Tb3InC in Pm-3m was studied in DFT-r2SCAN, where its formation energy equals -0.66 eV per atom.